Simulation summary

With r2SCAN-D4//ωB97X-D3(BJ), we obtain for the gas-phase reaction of RhCl(CO) with HF giving the oxidative-addition product RhHClF(CO) (remark: the same calculation in ωB97M-V missed its lab check on activation energies) an enthalpy of activation at 298 K (triplet pathway, from separated reactants) of 100.5 kJ mol⁻¹.
With r2SCAN-D4//ωB97X-D3(BJ), we obtain for the gas-phase conversion of BBr$_{3}$ to BBr$_{2}$OOH via protonolysis by H$_{2}$O$_{2}$ with release of HBr (remark: the same calculation in ωB97M-V missed its lab check on activation energies) a Δ‡H at 298 K (singlet PES, referenced to separated reactants) of 18.8 kJ mol⁻¹.
Calculations on the gas-phase conversion of WOCl$_{3}$F to WOCl$_{2}$F$_{2}$ via protonolysis by HF with release of HCl with ωB97M-V//ωB97X-D3(BJ) (remark: this method missed its lab check on activation energies) yield a Δ‡H at 298 K (singlet PES, referenced to separated reactants) of 16.4 kJ mol⁻¹.
With ωB97M-V//ωB97X-D3(BJ), we obtain for the gas-phase protolysis HfCl3F + HF → HfCl2F2 + HCl (remark: this method missed its lab check on activation energies) a Δ‡H at 298 K (singlet PES, referenced to separated reactants) of -8.4 kJ mol⁻¹.
With r2SCAN-D4//ωB97X-D3(BJ), we obtain for the gas-phase protolysis Ru(MeCp)2 + HCOOH → Ru(HCOO)(MeCp) + MeCpH (MeCpH: 1-methylcyclopentadiene) (remark: the same calculation in ωB97M-V missed its lab check on activation energies; the saddle lies below the separated products) a Δ‡H at 298 K (singlet PES, referenced to separated reactants) of 152.7 kJ mol⁻¹.
Calculations on the gas-phase ligand-exchange reaction ReCl$_{5}$ + SiH$_{2}$I$_{2}$ → ReCl$_{4}$I + SiH$_{2}$ClI with PW6B95-D3(BJ)//ωB97X-D3(BJ) (ωB97X-V for some structures) (remark: not checked against measurements; strong spin-orbit coupling is left out) yield an enthalpy of activation at 298 K (triplet pathway, from separated reactants) of 39.5 kJ mol⁻¹.
Calculations on the gas-phase protolysis MoCp2Cl2 + HI → MoCp2ClI + HCl with r2SCAN-D4//ωB97X-D3(BJ) (remark: the same calculation in ωB97M-V missed its lab check on activation energies; spin-contaminated) yield a Δ‡H at 298 K (singlet PES, referenced to separated reactants) of 55.2 kJ mol⁻¹.
With PW6B95-D3(BJ)//ωB97X-D3(BJ), we obtain for the gas-phase protolysis SiH(N(CH3)2)3 + PH3 → CH3N(CH3)SiH(PH2)N(CH3)CH3 + HN(CH3)2 (remark: the same calculation in ωB97M-V missed its lab check on activation energies) a Δ‡H at 298 K (singlet PES, referenced to separated reactants) of 133.2 kJ mol⁻¹.
With ωB97M-V//ωB97X-D3(BJ), we obtain for the homogeneous gas reaction Sn(CH$_{3}$)$_{4}$ + CF$_{3}$ → Sn(CH$_{2}$)(CH$_{3}$)$_{3}$ + CHF$_{3}$ (abstraction route) (remark: this method missed its lab check on activation energies) a Δ‡H at 298 K (doublet PES, referenced to separated reactants) of 32.6 kJ mol⁻¹.
Calculations on the vapor-phase conversion of MoI₄ to Mo(CH₃N(CH₃)NH)I3 by protonolysis with (CH₃)₂NNH₂ (byproduct HI) with ωB97M-V//ωB97X-D3(BJ) (remark: this method missed its lab check on activation energies) yield an enthalpy of activation at 298 K (triplet pathway, from separated reactants) of -5.1 kJ mol⁻¹.
With PBE0-D3(BJ)//ωB97X-D3(BJ), we obtain for the gas-phase abstraction Mo((CH3)3CN)2(N(CH3)2)2 + H → Mo((CH3)3CN)2(CH3NCH2)(N(CH3)2) + H2 (remark: the same calculation in ωB97M-V missed its lab check on activation energies) a Δ‡H at 298 K (doublet PES, referenced to separated reactants) of -4.4 kJ mol⁻¹.
Calculations on the gas-phase protolysis Si(OCH3)3(OH) + H2O → Si(OCH3)2(OH)2 + CH3OH with CCSD(T)//ωB97X-D3(BJ) (remark: the same calculation in ωB97M-V missed its lab check on activation energies) yield a Δ‡H at 298 K (singlet PES, referenced to separated reactants) of 85.4 kJ mol⁻¹.